Computed values

At the r2SCAN meta-GGA level, the (01-12) surface of Ba6Y2W3O18 in R-3m (ending in Y over BaO) shows a computed surface bandgap Eg of 2.05 eV.

At the r2SCAN meta-GGA level, the (101) facet of Ba3Lu2O6 in I4/mmm (terminated by LuO over O) shows a computed surface bandgap Eg of 2.75 eV.

At the r2SCAN meta-GGA level, the (010) surface of ZnBeSe2 in Pna21 (ending in Se over ZnBe, pattern: 1 of 2 that end so) shows a computed surface bandgap Eg of 3.17 eV.

At the r2SCAN meta-GGA level, the (111) facet of strontium carbide-II in C2/c (terminated by C over Sr) shows a computed surface bandgap Eg of 2.34 eV.

At the r2SCAN+U level, the (101) facet of Ca6MoO8 in I4/mmm (terminated by a half-occupied layer of Ca over O) shows a computed surface bandgap Eg of 0.52 eV.

According to r2SCAN+rVV10, the (100) facet of Ag2GeSSe2 in Cmc2_1 (terminated by Se over Ag) has a computed surface bandgap Eg of 0.47 eV.

According to r2SCAN meta-GGA, the (111) surface of Ti(AsO4)F in C2/c (ending in O over F and AsO) has a computed surface bandgap Eg of 2.18 eV.

At the r2SCAN meta-GGA level, the (110) surface of ZnB4O7 in Cmcm (ending in BO over 3 O) shows a computed surface bandgap Eg of 5.13 eV.

At the r2SCAN meta-GGA level, the (100) facet of ordered Sr0.5Ca0.5O2 in C2/m (terminated by O over O and SrCa) shows a computed surface bandgap Eg of 2.93 eV.

According to r2SCAN meta-GGA, the (110) surface of ThGeO4 in I41/a (ending in 2 O over ThGe) has a computed surface bandgap Eg of 4.03 eV.

At the r2SCAN meta-GGA level, the (10-14) facet of CaZrO3 (calcium zirconate) in R-3 (terminated by O over 2 O) shows a computed surface bandgap Eg of 4.59 eV.

According to r2SCAN meta-GGA, the (100) facet of CaTiSiO5 (calcium titanium silicate) in C2/c (terminated by O over O and CaTiSiO) has a computed surface bandgap Eg of 2.98 eV.

At the r2SCAN meta-GGA level, the (001) facet of Al3NO3 in Pnma (terminated by a half-occupied layer of Al2O4 over Al) shows a computed surface bandgap Eg of 4.38 eV.

According to r2SCAN meta-GGA, the (110) facet of CuNbO3 in C2/m (terminated by O over O and NbO) has a computed surface bandgap Eg of 1.23 eV.

According to r2SCAN meta-GGA, the (100) facet of Ge2HfO6 in C2/c (terminated by O over Ge, O and O) has a computed surface bandgap Eg of 4.37 eV.

According to r2SCAN+rVV10, the (11-1) facet of CuC2NH2Br in P-1 (terminated by Cu over NH) has a computed surface bandgap Eg of 1.03 eV.